DFT results

compound	space group	system	theory	strain-induced change in total energy [meV/atom]	avg. in-plane stress (+ = tension) [GPa]
AgHg2InSe4	I-42m	-1% biaxial strain in the (001) plane	r²SCAN+D3(BJ)	0.649	-0.356